Simulation summary

Crystal, Functional, Remark, D(0 K) [eV]
gas-phase dissociation ZrCpMe2⁺ → ZrMe2⁺ + Cp, ωB97M-V//ωB97X-D3(BJ), not checked against measurements, 4.81
reaction RuF3(OH)⁺(g) → RuF3⁺(g) + OH(g), ωB97M-V//ωB97X-D3(BJ), not checked against measurements; a ground state's spin is unsure, 2.70
"anion fragmentation (SnCl(NH2)2⁻ → SnCl(NH2) + NH2⁻, gas phase)", ωB97M-V//ωB97X-D3(BJ), not checked against measurements, 3.29
the gas-phase dissociation ZnMe(iPr)⁺ → ZnMe⁺ + iPr, ωB97M-V//ωB97X-D3(BJ), not checked against measurements, 1.86